First-principles data

Q: What does r2SCAN+rVV10 give for (0001)-oriented wurtzite Al0.67Sc0.33N between shorted (110)-oriented tungsten electrodes (8 cation planes thick, ordered alloy with zigzag chains of the rarer cation, bcc W strained to fit the film, abrupt single-domain model, with 1/3 N removed for each outermost cation at its top interface, polarized toward the top interface, at the interface that the polarization points away from) (remark: not checked against measurements)?
A: The areal density of N(film)–W(electrode) contacts is 18.1 per nm², the shortest contact distance between film N and electrode W atoms is 2.05 angstrom, the mean interfacial bond length between film N and electrode W is 2.32 angstrom, the areal density of Al(film)–W(electrode) contacts is 18.1 per nm², the shortest contact distance between film Al and electrode W atoms is 2.68 angstrom and the mean interfacial bond length between film Al and electrode W is 3.05 angstrom.